[PBEsol ΔSCF on r²SCAN+rVV10 geometries] bare amorphous InGaZnO4, surface Ga atom (bonded to 3 O, and to N of the adsorbate; 2.6 Å below the adsorbate-free surface's top heavy atom) beside the adsorbed product of the step Hf(NMe2)3* → Hf(NMe2)2* + NMe2* (earlier: Hf(NMe2)4 dissociates at its bond to NMe2), coverage 0.86 per nm² (remark: its lab check passed, but had no case like this; one small patch, and a learned potential made the glass; the product may have lower forms): Ga 2p3/2 core-level shift with respect to the substrate line = 0.25 eV
[rev-vdW-DF2] H/Si(100)-(2×1) at 1 ML coverage (one H on each dimerized Si), band of the wag of BH2 bonded to B (mixed with the wag of H bonded to two B; torsion of BH2 bonded to B; one mode per cell) at the reacting site after the step Si-H* + B2H6 → Si-B2H5* + H2, 1.2 nm² cell (remark: the product may have lower forms): harm. freq. = 898 cm^-1
[RPBE//r²SCAN+rVV10] dried amorphous SiO2, with strained, exposed Si and 1.4 free OH per nm², reaction O-H* + WF6 → O-WF5* + HF (first ligand exchange), 1.45 nm² cell (remark: r2SCAN+rVV10 missed its lab check on barriers; may bind too strongly, as part of the slab is held; one patch of a glass that a learned potential made): barrier height ΔE‡ referenced to the adsorbed reactant state = 0.95 eV, overall barrier E_b (biggest climb from any state to a downstream state, up to and including desorption) = 1.32 eV
[optB86b-vdW on r²SCAN geometries] NiSi2 (nickel disilicide) in Fm-3m, Pt diffusion by exchange with a vacancy, on Si's site, paired with a vacancy of Si, rich limits set by the pure elements or spontaneous vacancies, ignoring other compounds (remark: the same calculation in r2SCAN missed its lab check; a lower, disordered structure isn't counted; may not be converged with the cell's size; an upper bound; diffusion in real samples may be far faster): diffusion activation energy at the equilibrium vacancy concentration under Ni-rich conditions = 2.01 eV, diffusion activation energy at the equilibrium vacancy concentration under Si-rich conditions = 2.50 eV
[r²SCAN+rVV10 on r²SCAN geometries] one Fe interstitial in organosilicate glass (SiCOH) with one CH3 per Si, mean over cells' lowest sites (remark: not checked against measurements; the glass is a bond-switching model): ε(+/2+) − E_v = 1.77 eV, ε(0/+) − E_v = 3.15 eV, ε(-/0) − E_v = 4.96 eV
[transition-state theory with Eckart tunneling on ωB97M-V//ωB97X-D3(BJ)] the gas-phase protolysis Ni(CH2CHCH2)Cp + (CH3)2NNH2 → Ni(CH3N(CH3)NH)Cp + CH3CHCH2 (remark: this method missed its lab check on rates): log10 of the reaction efficiency k/k_coll at 100 °C in the high-pressure limit = -16.6, log10 of the reaction efficiency k/k_coll at 200 °C in the high-pressure limit = -14.6, log10 of the reaction efficiency k/k_coll at 300 °C in the high-pressure limit = -13.3, log10 of the reaction efficiency k/k_coll at 400 °C in the high-pressure limit = -12.3
[PBEsol ΔSCF on r²SCAN+rVV10 geometries] bare α-Al2O3(0001), Cl atom (in Cl5W; bonded to W; one of 3 alike) of reacted WCl6 (split into Cl5OW (with O from the slab, on Al) and Cl (on Al)), coverage 0.73 per nm² (remark: not checked against measurements; other products may be lower; less sure, as electrons probably drifted into a level that the hole pulls down): Cl 2p3/2 core-level shift (CLS) from the line of Cl bound to W in gas-phase WCl6 = -1.09 eV
[r2SCAN] TaC (tantalum carbide) in Fm-3m, freestanding NW (wire axis ∥ [111], D = 0.61 nm), 20 atoms per repeat, as Ta10C10 (remark: this method missed its lab check on elements' work functions; magnetic here, unlike the bulk, perhaps spuriously): work function Φ = 3.70 eV
[HSE06] monoclinic hafnium oxide, H–vacancy defect pair (H_i–V_Hf), net spin 0 μB at charge -1 and 1 μB at charge -2, in a metastable form at charge -2 (remark: one charge is never the lowest (negative U); such values missed their lab check): Franck–Condon relaxation energy in charge state -2 after a vertical transition from charge state -1 = 3.98 eV
[PBEsol on HSE06 geometries] HfZrO4 (HZO) in Pc, W–La defect pair (WHf–LaZr), polar orthorhombic phase, Hf and Zr in alternate (001) planes, charge -2, spin 3/2, about C1 symmetry, nucleus: Zr with 7 O at 2.05 to 2.25 Å, 3.38 Å from the atom with the most spin: N↑ − N↓ in the atom's Voronoi cell = 0.017 electrons
[binary-encounter-Bethe (BEB) theory on G0W0 levels//ωB97X-D3(BJ)] gaseous GeF(dmamp), name: (1-dimethylamino-2-methyl-2-propoxo)fluorogermanium (remark: not checked against measurements): total electron impact ionisation cross-section at 70 eV = 25.2 Å², total electron impact ionisation cross-section at 100 eV = 24.8 Å², total electron impact ionisation cross-section at 200 eV = 20.1 Å², total electron impact ionisation cross-section at 500 eV = 12.0 Å², total electron impact ionisation cross-section at 1000 eV = 7.28 Å²
[r²SCAN+rVV10//rev-vdW-DF2] reaction Hf(N(CH3)2)2Cp(NH)* → Hf(N(CH3)2)Cp(NH)* + N(CH3)2* on Hf/N-terminated HfN(100) (remark: the same calculation in rev-vdW-DF2 missed its lab check): activation energy (E_a) relative to the adsorbed reactant state = 0.53 eV
[r2SCAN] wurtzite beryllium oxide in P63mc, vacancy-assisted diffusion of substitutional Li on Be sites, path: the lowest for long-range travel within one plane, charge -3 (remark: the pair may not be bound; not checked against measurements): migration barrier E_m = 1.70 eV
[r2SCAN] Al1 In1 P2 in P-4m2, C substituting for In (CIn): nearest-neighbour distance d_NN of C (neighbour: P), charge +1 = 1.99 Å, C dopant offset from the lattice site at q = +1 = 0.01 Å, nearest-neighbour distance d_NN of C (neighbour: P), charge 0 = 1.86 Å, C dopant offset from the lattice site at q = 0 = 0.59 Å, nearest-neighbour distance d_NN of C (neighbour: P), charge -1 = 1.83 Å, C dopant offset from the lattice site at q = -1 = 0.84 Å
[LC-ωPBE-D3(BJ)/SMD//B3LYP-D4] aqueous cleavage of the Si-O bond of the silicon oxynitride cluster model Si(NH2)2(OH)-OSiH3 by F⁻ with NH4⁺, 3 further explicit waters, etchant at 1 mol/L, its parts already together, associative path (remark: this method missed its lab check): ΔG of the reactant complex vs. separated reactants (25 °C) = 19.3 kJ mol⁻¹, first transition-state free energy with respect to infinitely separated reactants (silicon–oxygen bond formation and hydrogen transfer, 25 °C) = 61.6 kJ mol⁻¹, Gibbs free energy at 25 °C of adduct intermediate Int1 referenced to the infinitely separated reactants = 1.6 kJ mol⁻¹, ΔG of TS2 vs. separated reactants (H transfer, 25 °C) = 28.5 kJ mol⁻¹, ΔG(IM2) relative to isolated reactants (adduct, T = 25 °C) = -6.5 kJ mol⁻¹, G(TS3, Si-F forming) − G(separated reactants) at 25 °C = 26.5 kJ mol⁻¹
[rev-vdW-DF2] clean AlN(10-10) surface, ordered monolayer of the phosphonic acid C12H24F3O3P (R-PO(OH)2 → RPO3H* + H*, R = 12,12,12-trifluorododecyl, H* on a surface anion), 2.59 molecules per nm², 2 per cell (remark: this kind of calculation missed its lab check; such tilts were far too large; protons moved, so the layer isn't quite the equation's product): mean θ_tilt (tail axis to surface normal) = 61 deg
[r²SCAN on r²SCAN+rVV10 geometries] OH-terminated β-Ga2O3(010) with 5.8 terminal and 5.8 bridging hydroxyls per nm², surface O atom (bonded to 2 Ga, and to Mg of the adsorbate; 1.8 Å below the adsorbate-free surface's top heavy atom) beside the adsorbed product of the step O-H* + MgCp2 → O-Mg(C5H5)* + CpH, coverage 0.73 per nm² (remark: the product may have lower forms): net Bader charge of the oxygen atom in the ground state = -1.35 e, atoms-in-molecules (AIM) charge on O with the core vacancy present and its charge counted = -0.80 e
[r²SCAN ΔSCF on HSE06 geometries] GeO2-covered Ge(001), O atom (bonded to 2 Ge at 1.76 to 1.77 Å with an angle of 154°; 1.8 Å from the defect's centre; 0.5 Å into the Ge from the interface) at a Ge dangling bond (backed by two Ge and one O) (charge 0; spin moment 1 μB; 0.8 Å into the Ge from the interface) in a stack (remark: atoms' shifts narrowly missed their lab check; one small model of the interface; the mean of any spin-split line; includes this model's interface dipole): O 1s chemical shift from the average binding energy in the bulk-like region of the amorphous GeO2 in the absence of the defect = -1.41 eV
[LC-ωPBE-D3(BJ)/SMD//B3LYP-D4] Si–N bond cleavage by aqueous HF2⁻ in the silicon nitride cluster model SiF3-NHSiH3, 2 further explicit waters, etchant at 1 mol/L, associative path (remark: this method missed its lab check): Gibbs free energy change from the separated reactants to the product complex at 25 °C = -65.7 kJ mol⁻¹
[r²SCAN+rVV10] wurtzite AlN with Ca on 8.33% of the cation sites and Zr on 8.33% of the cation sites, (0001) film at +2% biaxial strain, one quasi-random Al40Ca4Zr4N48 cell, lowest unconstrained path found for polarization reversal in 48 formula units (remark: not checked against measurements): polarisation switching barrier = 62.4 meV per formula unit
[LDA + Landauer transport] Σ19 (331) twin boundary in B20 CoSi (remark: the same calculation in r2SCAN missed its lab check on pure metals' clean boundaries; sensitive to the cell, as the crystal has few channels; its magnetic state is unsure): spin-up specific resistance = 48.7 fΩ m², RA_↓ = 48.7 fΩ m²
[RPBE + defect scattering theory] Al1 Ir1 in Pm-3m, N at a vacancy of Ir near Ir on Al's site (remark: not checked against measurements; spin-orbit coupling would change it): residual resistivity increase per at.% of defects, dilute limit = 108 μΩ cm per at.%
[r²SCAN + harmonic transition-state theory] trivalent silicon defect (neighbors: 2 Ge + 1 Si) near the interface of Si-lattice-matched strained Si0.75Ge0.25(001) with a HfO2-on-SiO2 dielectric, 0.6 Å into the Si0.75Ge0.25 from interface 4, the lower (001) face of Si0.75Ge0.25 against SiO2, total charge 0, reaction: Si-H + H2O → Si-OH + H2 (remark: one path at one site in one model; only H's modes are counted; no tunnelling; not checked against measurements): forward H/D kinetic isotope effect at 125 °C = 3.9, forward H/D kinetic isotope effect at 400 °C = 2.5, factor by which the reverse reaction is faster with hydrogen than with deuterium at 125 °C = 1.8, factor by which the reverse reaction is faster with hydrogen than with deuterium at 400 °C = 1.9
[RPBE on r²SCAN geometries] MoC (molybdenum monocarbide) in P-6m2, Ca diffusion by exchange with a vacancy, on Mo's site, paired with a vacancy of Mo, rich limits set by the pure elements or spontaneous vacancies, ignoring other compounds (remark: the same calculation in r2SCAN missed its lab check; diffusion in real samples may be far faster): diffusion activation energy at the equilibrium vacancy concentration under Mo-rich conditions = 7.82 eV, diffusion activation energy at the equilibrium vacancy concentration under C-rich conditions = 7.46 eV
[LAK on r²SCAN geometries] Ce-substituted ZnO (P63mc, Zn-site dopant fraction 2.08%, dopant density 8.8×10²⁰ cm⁻³), periodic array of neutral dopants, at the undoped r2SCAN lattice, site symmetry m, no spin-orbit coupling (remark: not checked against measurements; another form is close in energy, and other methods may prefer it; the relaxation didn't fully converge; one dopant per cell can't show mixed charge states): free-electron density normalized to the dopant density (n/N_dop) = 1
[HSE06 ΔSCF on r²SCAN+rVV10 geometries] clean MgO(100), surface Mg atom (bonded to 4 O, and to 2 F of the adsorbate; level with the adsorbate-free surface's top heavy atom) beside the adsorbed product of the step WF6 → WF5* + F*, coverage 0.71 per nm² (remark: its lab check passed, but had no case like this; the product may have lower forms): Mg 2p3/2 core-level shift with respect to the substrate line = 0.71 eV
[HSE06] rutile tin dioxide, In substituting for Sn (InSn), charge +1, spin 1, about C2v symmetry, nucleus: Sn with 6 O at 2.05 to 2.08 Å, 3.64 Å from the atom with the most spin, mean of 4 alike (remark: the isotropic part lacks core polarization): smallest-magnitude principal value of the ¹¹⁹Sn hyperfine tensor = 7.54 MHz, intermediate-magnitude principal value of the ¹¹⁹Sn hyperfine tensor = 8.93 MHz, largest-magnitude principal value of the ¹¹⁹Sn hyperfine tensor = 9.25 MHz
[r2SCAN] ordinary Al–O bond near the interface between the Al2O3 film and the In0.5Ga0.5As(110) surface, 1.8 Å into the amorphous Al2O3 from interface 1, the upper (110) face of In0.5Ga0.5As against Al2O3, total charge 0, reaction: Al-O + H2 → Al-H + H-O (remark: one path at one site in one model; may include a change elsewhere in the stack; not checked against measurements): forward activation energy = 0.81 eV, reverse activation energy = 0.05 eV, reaction energy (negative = exothermic) = 0.76 eV
[ωB97X-D3(BJ)] gaseous YCl3(NCMe)⁻, doublet, rearranged, anion of: (acetonitrile)trichloroyttrium: Hirshfeld atomic charge of Y = 0.53 e, per-atom Cl Hirshfeld charge = -0.40 e, Hirshfeld spin density on Y = 0.15, per-atom Cl Hirshfeld spin population = 0.01
[r²SCAN+rVV10] wurtzite AlN co-doped with Zn (8.33% of cation sites) and Hf (8.33% of cation sites), (0001) film at -1% biaxial strain, one quasi-random Al40Zn4Hf4N48 cell, uniform polarization reversal through the layered hexagonal structure: mean anion–cation relative displacement = 1.188 Å, path-averaged dynamical charge of the anion = -2.95 e
[RPBE//rev-vdW-DF2] reaction CoCp(CO)* → Co(CO)* + (Cp)* on Co/Si-terminated CoSi2(110) (remark: this method puts whole depositions too far uphill): energy of reaction with all species adsorbed separately = -0.52 eV
[r2SCAN] GaN (gallium nitride), vacancy–In defect pair (VGa–InGa), net spin 3 μB at charge 0 and 2 μB at charge -1 (remark: the spin is unsure; such barriers missed their lab check, and real ones can be far lower): electron capture barrier from Marcus theory (initial charge state 0) = 0.70 eV, E_b (Marcus), hole capture, q = -1 = 0.16 eV